crystal & case & theory & remark & reaction energy ΔEr with non-interacting reactants and non-interacting products [eV] \\
\hline
Si dangling bond with three Si back-bonds in the near-interface region of Si(001) covered by Al2O3 & 0.5 Å into the Si from interface 2, the lower (001) face of Si against Al2O3, total charge 0, reaction: Si• + HF → Si-F + H & HISS & one path at one site in one model; the released atom ends up bonded, not free; an end point may not be fully relaxed; not checked against measurements & 0.08 \\
silicon dangling bond back-bonded to three oxygen atoms near the interface of SiO2 with Si0.75Ge0.25(110) coherently strained to Si & 4.3 Å into the amorphous SiO2 from interface 2, total charge 0, reaction: Si• + H2 → Si-H + H & RPBE & one path at one site in one model; the same calculation in HSE06 missed its lab check & 0.53 \\
Si dangling bond back-bonded to three N atoms near the interface of Si3N4 on the polar faces of Al0.25Ga0.75N & 1.0 Å into the amorphous Si3N4 from interface 2, the N face, (000-1), of Al0.25Ga0.75N against Si3N4, total charge 0, reaction: Si• + HF → Si-F + H & r²SCAN+rVV10 & one path at one site in one model; the released atom ends up bonded, not free; not checked against measurements & -0.85 \\
an As dangling bond (backed by one As, one Ga and one In) near the interface of Al2O3 on As-terminated In0.5Ga0.5As(001) & 1.4 Å into the In0.5Ga0.5As from interface 2, the lower As-terminated (001) face of In0.5Ga0.5As against Al2O3, total charge 0, reaction: As• + H2 → As-H + H & DFT (r2SCAN) & one path at one site in one model; the released atom ends up bonded, not free; not checked against measurements & 1.70 \\
•N=Si2 center near the Si3N4 interface with polar GaN surfaces & 1.8 Å into the amorphous Si3N4 from interface 2, the N face, (000-1), of GaN against Si3N4, total charge 0, reaction: among the atoms of N• + H2, a step that breaks N-H and N-H and forms N-H & r²SCAN+rVV10 & one path at one site in one model; not checked against measurements & -0.04 \\
dangling-bond center P2O≡In• near the interface between Al2O3 and an In-terminated InP(001) substrate & 0.4 Å into the InP from interface 2, the lower cation-terminated (001) face of InP against Al2O3, total charge 0, reaction: among the atoms of In• + HF, a step that breaks In-O, In-O, Al-O and O-H and forms In-O, In-O, In-O and O-H & hybrid DFT (HSE06) & one path at one site in one model; not checked against measurements & 0.91 \\